MnZrTaO6 [P4_2nm, no. 102]
functional: HSE06
computed band gap: 2.82 eV

SnSbTe4 [C2/m, no. 12]
functional: r²SCAN+rVV10
density of states at the Fermi energy: 0.51 per eV per atom

C20H14CuO10 [P-1]
functional: r²SCAN+rVV10
ΔEf: -0.44 eV/atom

GdCCl [C2/m, no. 12]
functional: HSE06
computed band gap: 0.00 eV

C30H8F10N4 [P-1]
functional: r²SCAN+rVV10
NN C–H separation: 1.07 Å
NN C–N separation: 1.32 Å
NN C–F separation: 1.33 Å
shortest C–C distance: 1.35 Å

Ti4Ni3Pd [R-3m, no. 166]
functional: r2SCAN
absorption cross section per unit volume of a small sphere in water from 400 to 700 nm: 13 μm²/μm³
absorption cross section per unit volume of a small sphere in water from 700 to 1350 nm: 7.0 μm²/μm³

CoRu3 [P-6m2, no. 187]
functional: r2SCAN
Co 3d partial density of states at the Fermi level per eV per Co atom: 0.89
Ru 4d partial density of states at the Fermi level per eV per Ru atom: 0.69

Zr5Ti7O24 [P2, no. 3]
functional: r2SCAN
average net Bader charge per Zr atom: 2.70 e
average net Bader charge per Ti atom: 2.36 e
average net Bader charge per O atom: -1.25 e

C7H15NO3 [P2_1, no. 4]
functional: r²SCAN+rVV10 shifted to the HSE06 gap
refractive index at 589 nm for light polarized along b: 1.57
589 nm refractive index for polarization 24° off the c-axis: 1.58
index of refraction at 589 nm along a principal axis tilted 32° from a: 1.62

C4H8CrO5 [C2/c, no. 15]
functional: r²SCAN+U+rVV10
electron effective mass along [100]: 3.4 m₀
me* along b: 5.1 m₀

Pd2CuAg6 [C2/m, no. 12]
functional: r2SCAN
density of states at the Fermi energy: 0.29 per eV per atom

La2Rh3CuAl4 [P-4m2, no. 115]
functional: r2SCAN
interband imaginary permittivity ε″ at 0.5 eV: 80
interband imaginary permittivity ε″ at 0.75 eV: 49
interband imaginary permittivity ε″ at 1 eV: 39
interband imaginary permittivity ε″ at 1.25 eV: 27
interband imaginary permittivity ε″ at 1.5 eV: 20
interband imaginary permittivity ε″ at 2 eV: 15